{"compound": "BiSbSeTe2(010) slab", "space_group": "Cm, No. 8", "system": "4.3 Å thick film", "method": "DFT (PBEsol)", "surface energy [J/m²]": 0.3}